Computed values

Task: estimate the r²SCAN result for γ-sodium fluoroberyllate (Pnma, #62).
Answer: mean net atomic charge of Na from Bader analysis 0.91 e, mean net atomic charge of Be from Bader analysis 1.78 e and mean net atomic charge of F from Bader analysis -0.90 e

Task: estimate the r²SCAN+rVV10 result for KYGeS3 (P21/m, #11).
Answer: mean net atomic charge of K from Bader analysis 0.83 e, mean net atomic charge of Y from Bader analysis 2.01 e, mean net atomic charge of Ge from Bader analysis 0.74 e and mean net atomic charge of S from Bader analysis -1.20 e

Q: What does r²SCAN give for HfMoGe (Pnma, #62)?
A: The mean net atomic charge of Hf from Bader analysis is 1.44 e, the mean net atomic charge of Mo from Bader analysis is -0.13 e and the mean net atomic charge of Ge from Bader analysis is -1.32 e.

Task: estimate the r²SCAN+rVV10 result for CsSc2Cl7 (P21/m, #11).
Answer: mean net atomic charge of Cs from Bader analysis 0.90 e, mean net atomic charge of Sc from Bader analysis 2.00 e and mean net atomic charge of Cl from Bader analysis -0.70 e

Q: What does r²SCAN give for Pd6PtSn12 (R-3)?
A: The mean net atomic charge of Pd from Bader analysis is -0.85 e, the mean net atomic charge of Pt from Bader analysis is -1.15 e and the mean net atomic charge of Sn from Bader analysis is 0.52 e.

Q: What does r²SCAN+rVV10 give for La2ZnSb (Amm2, #38)?
A: The mean net atomic charge of La from Bader analysis is 1.23 e, the mean net atomic charge of Zn from Bader analysis is -0.93 e and the mean net atomic charge of Sb from Bader analysis is -1.52 e.

Task: estimate the r²SCAN+rVV10 result for MgTlBi (Pnma, #62).
Answer: mean net atomic charge of Mg from Bader analysis 1.49 e, mean net atomic charge of Tl from Bader analysis 0.18 e and mean net atomic charge of Bi from Bader analysis -1.68 e

Task: estimate the r²SCAN result for FeCo3Pt4 (Pmma, #51).
Answer: mean net atomic charge of Fe from Bader analysis 0.86 e, mean net atomic charge of Co from Bader analysis 0.55 e and mean net atomic charge of Pt from Bader analysis -0.63 e

Task: estimate the r²SCAN+rVV10 result for C7H11N3O (P21/m, #11).
Answer: mean net atomic charge of C from Bader analysis 0.62 e, mean net atomic charge of H from Bader analysis 0.10 e, mean net atomic charge of O from Bader analysis -1.30 e and mean net atomic charge of N from Bader analysis -1.38 e

Q: What does r²SCAN give for LaRhZn3 (P21/m, #11)?
A: The mean net atomic charge of La from Bader analysis is 1.39 e, the mean net atomic charge of Rh from Bader analysis is -0.96 e and the mean net atomic charge of Zn from Bader analysis is -0.14 e.

Task: estimate the r²SCAN result for CaIn7 (Fm-3m, #225).
Answer: mean net atomic charge of Ca from Bader analysis 1.30 e and mean net atomic charge of In from Bader analysis -0.19 e

Task: estimate the r²SCAN result for Pd5ZnAl4 (P4/mmm, #123).
Answer: mean net atomic charge of Pd from Bader analysis -1.56 e, mean net atomic charge of Zn from Bader analysis 0.43 e and mean net atomic charge of Al from Bader analysis 1.85 e

Q: What does r²SCAN give for Ti4Co5Zn (P4/mmm, #123)?
A: The mean net atomic charge of Ti from Bader analysis is 1.34 e, the mean net atomic charge of Co from Bader analysis is -1.07 e and the mean net atomic charge of Zn from Bader analysis is 0.01 e.

Task: estimate the r²SCAN result for MgIn2Sn5 (Imm2, #44).
Answer: mean net atomic charge of Mg from Bader analysis 1.44 e, mean net atomic charge of In from Bader analysis 0.04 e and mean net atomic charge of Sn from Bader analysis -0.30 e

Q: What does r²SCAN+rVV10 give for CaSnSe2 (P4/mmm, #123)?
A: The mean net atomic charge of Ca from Bader analysis is 1.51 e, the mean net atomic charge of Sn from Bader analysis is 0.90 e and the mean net atomic charge of Se from Bader analysis is -1.20 e.

Task: estimate the r²SCAN+U result for Na3FeB4O9 (P21/m, #11).
Answer: mean net atomic charge of Na from Bader analysis 0.89 e, mean net atomic charge of Fe from Bader analysis 1.86 e, mean net atomic charge of B from Bader analysis 2.42 e and mean net atomic charge of O from Bader analysis -1.58 e